Calculated properties

Within r2SCAN+SOC, Se substituting for Te in Cu2NiZnTe4 in I-42m (1 in 16) is found to have a mean density of states in a window of roughly ±0.4 eV centred on E$_{F}$ of 0.684 states/eV per atom.
Within DFT (r2SCAN), Y$_{4}$Cd$_{4}$AlGa$_{3}$ in Imm2, orthorhombic is found to have a mean density of states in a window of roughly ±0.4 eV centred on E$_{F}$ of 0.509 states/eV per atom.